DFT results

surface reaction Hf(NH)F2_ads → Hf(NH)F_ads + F_ads on HfN(100), Hf/N termination | rev-vdW-DF2 | transition-state Hf–F bond length for the bond being broken: 3.57 Å | magnitude of the imaginary frequency at the transition state in the rigid-slab approximation: 95 cm^-1 | Q_ads^TS (Bader, net): -1.33 e | ΔE_ZPE‡ for the forward reaction: -0.02 eV
alpha-quartz SiO2 (space group P3221), Al on Si's site next to S on O's site, charge +3 | r2SCAN meta-GGA (remark: such values missed their lab check) | initial-state ΔBE(O 1s) vs. defect-free crystal (single atom at r = 3.4 Å from defect center): 2.41 eV | oxygen 1s initial-state core-level shift (CLS) in binding energy with respect to the pristine crystal, for the one atom with the lower value among 2 inequivalent types 3.5 Å from the center of the defect: 3.08 eV | initial-state O 1s core-level binding energy shift relative to the pristine crystal for an atom 3.5 Å from the defect center (higher value of 2 inequivalent site types at that distance): 4.50 eV | oxygen 1s initial-state core-level shift (CLS) in binding energy with respect to the pristine crystal, for the one atom with the lower value among 2 inequivalent types 3.6 Å from the center of the defect: 2.25 eV | initial-state O 1s core-level binding energy shift relative to the pristine crystal for an atom 3.6 Å from the defect center (higher value of 2 inequivalent site types at that distance): 3.14 eV | initial-state ΔBE(O 1s) vs. defect-free crystal (single atom at r = 3.8 Å from defect center): 4.38 eV
a-GaZnO (Ga:Zn = 1:1), O atom (bonded to 1 Ga and 2 Zn at 1.82 to 1.96 Å), defect-free, quenched sample 4 | r2SCAN with semicore states (remark: such values missed their lab check; a learned potential made the glass) | ¹⁷O NMR quadrupolar coupling parameter C_Q: 5.12 MHz
wet-etch step in which aqueous HF2⁻ and NH4⁺ together break the Ge-Si bond of the SiGe model GeH(OH)2-SiH3, 3 further explicit waters, etchant at 1 mol/L, its parts already together, associative path | PBE0-D3(BJ)/SMD//B3LYP-D4 (remark: this method missed its lab check; no saddle was found, so a constrained structure stands in for it) | Gibbs free energy of the first transition state (Ge-F bond formation) relative to the separated reactants at 25 °C: 51.3 kJ/mol
Cl-doped 2H-MoS2 (P63/mmc, 6.25% of S sites substituted, 2.3×10²¹ cm⁻³), bulk layered crystal, periodic array of neutral dopants, at the undoped r2SCAN+rVV10 lattice, site symmetry 3m, no spin-orbit coupling | HSE06 on r2SCAN+rVV10 geometries (remark: not checked against measurements; another form is close in energy, and other methods may prefer it) | energy shift of the top of the valence band on doping, with the cores of the host atoms lined up: -0.062 eV | band-unfolding weight of the VBM state: 97 % | Cl share of the VB edge: 0.5 %
surface reaction NbBr5_ad → NbBr4_ad + Br_ad on Si-terminated NbSi2(10-12) in the presence of 16.9 coadsorbed Nb per nm², 1.53 nm² cell | RPBE//rev-vdW-DF2 (remark: the surface itself rearranges; a bond is so stretched that an adsorbate may be little more than its pieces; the layer rearranges into a lower form than its reference; an adsorbed state may be short-lived; it may split as it lands; counts from the reactant's rearranged layer; the layer is metastable; only an estimate, as no saddle converged) | activation energy (E_a) relative to the adsorbed reactant state: 0.16 eV
substitutional Al on an Ga site near the amorphous Al2O3/amorphous InGaZnO4 interface, 0.3 Å into the amorphous InGaZnO4 from interface 2, at a site bonded to 5 O | HSE06 hybrid DFT (remark: one site in one model) | net spin magnetic moment in charge state 0: 0.00 μ_B | nearest-neighbour distance of the Al atom (Al–O), q = 0: 1.798 Å | IAO charge of the Al atom, charge state 0: 1.23 e
amorphous mixed oxide of indium, gallium and zinc in the atomic proportions 2:1:3, O atom (bonded to 1 Ga and 4 Zn; 3.01 Å from the defect) at an O vacancy (charge 0; the missing O was bonded to 1 In, 1 Ga and 2 Zn; nearest metals Zn at 1.6 Å, Zn at 1.6 Å, In at 2.0 Å, Ga at 2.3 Å and Zn at 3.3 Å) | LAK on r2SCAN geometries (remark: such values missed their lab check; a learned potential made the glass) | ¹⁷O NMR quadrupolar coupling parameter C_Q: 1.17 MHz
a Si vacancy with added H near the interface of nitrided SiO2 on 4H-SiC(11-20), 2.2 Å into the 4H-SiC from interface 1 | HISS (remark: one site in one model; the defect moves or rebonds away from this site; the passivant doesn't stay bonded at the defect; includes a wider rearrangement of the stack; its depth differs with its charge; not checked against measurements) | E_bind of H (isolated-atom reference, positive = stable against loss of the atom), same charge +2 with and without the atom: 2.50 eV
single W adatom on Cu(111) with Ga in a quarter of its top layer | r2SCAN+rVV10 (remark: this method missed its lab check on metal adatoms; functionals disagree on its spin; the added element's arrangement is assumed) | E_ads (vs. isolated atom, negative = bound): -3.123 eV
InP (space group F-43m, cubic), In on P's site at the In core of the 30° Shockley partial, Burgers vector 1/6⟨112⟩, line along ⟨110⟩, glide plane (111), core structure: glide set, with its core atoms paired along the line, one defect per 16.7 Å of line | r2SCAN meta-GGA (remark: this method missed its lab check in Si) | binding energy to the dislocation (positive = attractive) at a Fermi level 0.56 eV above the VBM: 1.19 eV | binding energy to the dislocation (positive = attractive) at a Fermi level 1.01 eV above the VBM: 0.93 eV
hexagonal AlN (P63mc) with Sb substituting for 2.78% of the N atoms (1.3×10²¹ cm⁻³), periodic array of neutral dopants, at the undoped r2SCAN lattice, no spin-orbit coupling | LAK on r2SCAN geometries (remark: not checked against measurements) | energy shift of the top of the valence band on doping, with the cores of the host atoms lined up: -0.163 eV | band-unfolding weight of the VBM state: 85 % | Sb share of the VB edge: 1.6 % | change in CBM energy due to doping, with the host atom cores as reference: -0.129 eV | CBM spectral weight: 82 % | projection of the CBM state onto Sb: 0.8 %
interstitial H near the interface of ZrO2/SiO2 on Si(001), 0.4 Å into the amorphous ZrO2 from interface 2, the first interface of SiO2 with ZrO2, bonded to 1 O at charge +1, bonded to 2 Zr at charge -1 | HSE06 hybrid DFT (remark: one site in one model; the H stays a proton, with its electrons on the stack's own atoms; this method missed its lab check) | A_iso(91Zr) of the atom with the highest spin population, q = 0: -93.5 MHz
InGaAs2, recoiling In atom, CuAu-ordered zinc blende structure, bonded to 4 As, 144-atom cell at 0 K, kicked about 3° off [001], 50° from pointing at a bonded neighbour, on a line that passes 2.0 Å from the As atom 1.7 Å ahead, one trajectory after a recoil of 18.8 eV | r2SCAN meta-GGA (remark: not checked against measurements) | excess potential energy ΔE_pot over the pristine lattice at the trajectory's highest-energy snapshot: 14.08 eV
unsupported (0001) nanosheet of 10 cation layers taken from the wurtzite polymorph of ZnO (P6_3mc), 2×2 cell, with 1 × (O²⁻ added on the positive face and O²⁻ taken off on the negative face) per 36 Å² cell | PBEsol on r2SCAN+rVV10 geometries (remark: not checked against measurements; the relaxation didn't fully converge; unsure, as the film's gap is nearly or fully closed in r2SCAN+rVV10) | surface energy γ (mean of both faces): 1.45 J/m^2 | ΔE vs. bulk WZ (P63mc): 163.4 meV per cation | ΔE per added surface charge pair vs. the bare slab (ΔE < 0 is favorable): -1.588 eV | vacuum level difference between the polar faces (positive minus negative): -0.02 eV
cubic ZnS, Ag_{Zn}, in its lowest form at each charge | HSE06 hybrid DFT (remark: not checked against measurements) | Fermi level above E_V at which the stable charge state changes between 0 and -1, for a hydrostatic volume change of -1.5%: 0.603 eV | Fermi level above E_V at which the stable charge state changes between 0 and -1, for a hydrostatic volume change of +1.5%: 0.592 eV | (0/-1) transition level above the valence band maximum under -2% biaxial (001) in-plane strain, for the lowest-energy orientation: 0.601 eV | (0/-1) transition level above the valence band maximum under +2% biaxial (001) in-plane strain, for the lowest-energy orientation: 0.596 eV | (0/-1) charge transition level above the VBM at -1% strain under uniaxial stress along [110], most favorable defect orientation: 0.589 eV | (0/-1) charge transition level above the VBM at +1% strain under uniaxial stress along [110], most favorable defect orientation: 0.599 eV
the gas-phase protolysis Ru(OH)2F3 + H2O → Ru(OH)3F2 + HF | PBE0-D3(BJ)//ωB97X-D3(BJ) (remark: the same calculation in ωB97M-V missed its lab check on activation energies) | ΔH‡ (298 K, doublet path, vs. separated reactants): 0.5 kJ/mol
a-InGaO (In:Ga = 1:2), O atom (bonded to 1 In and 2 Ga; 3.59 Å from the defect) at an O vacancy (charge 0; the missing O was bonded to 2 In and 1 Ga; nearest metals In at 1.6 Å, Ga at 1.8 Å, In at 2.7 Å, Ga at 3.0 Å and Ga at 3.3 Å) | r2SCAN meta-GGA (remark: not checked against measurements; a learned potential made the glass; with the core hole its sign may differ) | ΔE_B(O 1s, initial state) with respect to the pristine-film O average: 0.45 eV | initial-state ΔBE(O 1s) vs. the same atom without the defect: -0.12 eV
ZnInGaO4 (space group R3m), B on In's site, ordered model, charge +3, 1 unpaired electron, B relaxed off the site, no free-carrier scattering, 1e20 defects/cm³, averaged over directions | PBEsol (partly with r2SCAN force constants) + T-matrix and Boltzmann transport (remark: the same calculation in r2SCAN missed its lab check on dopants that give free carriers; the defect's scattering is probably a little low; leaves out scattering by the defect's spin or reorientation; the real, disordered material conducts heat much less well) | thermal conductivity (lattice part, 200 K): 20.4 W/(m·K) | thermal conductivity (lattice part, 400 K): 10.9 W/(m·K) | thermal conductivity (lattice part, 600 K): 7.65 W/(m·K)
quartz-type GeO2, Be_{i} migration, path: the lowest for long-range travel along one line, charge +2 | DFT (PBEsol) (remark: not checked against measurements) | barrier height for migration: 0.50 eV | pressure derivative of the migration barrier, dE_m/dP: 1.3 Å3 | slope of migration energy vs. tensile biaxial strain in the (001) plane: -8 meV/% | (∂E_m/∂ε)_min over orientations, uniaxial stress along [100], tension positive: -9 meV/% | maximum strain derivative of the migration barrier over orientations, uniaxial stress along [100] (tensile strain positive): 7 meV/%
C-type Y2O3, V_{Y}–H_{i} center, charge -1, spin 1/2, on the Y site with 6 O at a mean 2.28 Å, about C1 symmetry, nucleus: O with 3 Y at 2.19 to 2.21 Å and 1 H at 2.34 Å, 3.16 Å from the atom with the most spin | HSE06 hybrid DFT (remark: this charge is never the stable one) | N_p↑ − N_p↓ in the atom's PAW sphere: 0.023 electrons
Ge(111), with one H on each top Ge atom, etch step (*Ge)GeH2(OH) + HCl(g) → *GeH + GeH2Cl(OH)(g) (HCl breaking the last Ge-Ge back bond), 1.25 nm² cell | r2SCAN+rVV10 (remark: its k-points omit Γ, so the gap may be too wide) | lowest unoccupied eigenvalue of the reacted slab, referenced to the vacuum level, with no gas-phase products present: -3.20 eV
C (space group Fd-3m, cubic), Fe_{C}, charge -1, spin 1/2, about C3v symmetry, nucleus: C with 4 C at 1.54 to 1.55 Å, 3.04 Å from the atom with the most spin, mean of 3 alike | r2SCAN on HSE06 geometries (remark: in a test radical the isotropic part was over 25% off the all-electron value) | A_iso(¹³C): 5.83 MHz | axial component b of the carbon-13 hyperfine tensor (A∥ = a + 2b): 0.71 MHz
rutile TiO2 (space group P42/mnm), Al on Ti's site next to interstitial H, charge +1, spin 1/2, about C1 symmetry, nucleus: O with 1 Al at 1.94 Å and 2 Ti at 2.14 to 2.16 Å, with the most spin | DD-PBE0 on HSE06 geometries | ¹⁷O isotropic hyperfine coupling constant: -41.9 MHz | ¹⁷O anisotropic HFCC A_aniso (A∥ = A_iso + 2A_aniso): -121 MHz | oxygen-17 quadrupole coupling constant (QCC): -12.7 MHz | Voronoi spin population of the atom: 0.806 electrons